Simulation summary

We ran r²SCAN+rVV10 on rhombohedral Mo6 S5 Se3 Th1 in R3 and found that its rigidity modulus is 52 GPa and its Young's modulus is 134 GPa.